DFT results

When ordered Ta₀.₅Nb₀.₅MoAs₄ (space group P1) is calculated with optB88-vdW (remark: doubtful: it includes the strain energy of another functional's geometry), the enthalpy of mixing ΔH_mix from the Cm end members NbMoAs₄ and TaMoAs₄ is -0.131 meV atom⁻¹.